DFT results

[PET-OMAD-S (machine-learned potential)] PbGeSiN4 (I212121): K0 = 145 GPa
[LDA] TiF2Br2 (Cmmm): theoretical direct band gap = 0.493 eV
[HSEsol] cuprite (Cu2O): theoretical energy band gap = 2.1 eV; vs observed: band gap 2.1 eV (direct)
[r2SCAN] ordered Cr2S1.5Se1.5 (R3, no. 146), uniaxial strain ∥ [0001]: +1.6%: a-axis length = 6.090 Å, lattice constant c = 17.52 Å, density ρ = 4.791 g/cm^3, avg. NN distance rNN = 2.440 Å, minimum first-shell distance around Se = 2.496 Å, distance from Se to its farthest first-shell neighbor = 2.549 Å